Computed values

HfZrCu2 (space group P4mm) by r2SCAN => volume 17.0 A^3/atom
Hf₂VRh₉ (space group P-3m1, no. 164) by r2SCAN+SOC => volume 14.5 A^3/atom
Sc₃HgGa₂ (space group P4/mmm, no. 123) by PET-OMAD-S (machine-learned potential) => volume 19.0 A^3/atom
Ga₂ZnGeN₄ (space group I-4, no. 82) by r2SCAN+D3(BJ)-ATM => volume 11.3 A^3/atom